We ran r2SCAN meta-GGA on Mg3V2O8 [Cmce] and found that its V/N is 11 Å³ per atom. We ran r2SCAN meta-GGA on CoBe3 [Fm-3m] (remark: the magnetic order is undecided) and found that its magnetic moment is 0.0 μB/atom. When a neutral O-site vacancy (V_O) in forsterite (Mg2SiO4) (oxygen-rich environment) is calculated with r2SCANh, the formation energy is 6.5 eV. We ran r2SCAN meta-GGA on Cs4Na3CaAu8 [Pm] and found that its bulk elastic modulus is 23 GPa.